Computed values

Task: estimate the PBEsol on HSE06 geometries result for the C–C complex (C_N–C_N) in aluminum nitride (charge +1, spin 1/2, about Cs symmetry, nucleus: Al with 3 N at 1.86 to 1.91 Å and 1 C at 2.16 Å, 2.16 Å from the atom with the most spin, mean of 2 alike) (remark: this charge is never the stable one).
Answer: ²⁷Al CQ 7.68 MHz and net spin within the atom's Voronoi cell 0.053 electrons

Q: What does PBEsol on HSE06 geometries give for a substitutional Mn impurity at the Al site (Mn_Al) in α-alumina (R-3c, no. 167) (charge +1, spin 3/2, about C3 symmetry, nucleus: Al with 6 O at 1.83 to 2.02 Å, 2.66 Å from the atom with the most spin)?
A: The ²⁷Al CQ is 4.52 MHz and the net spin within the atom's Voronoi cell is 0.004 electrons.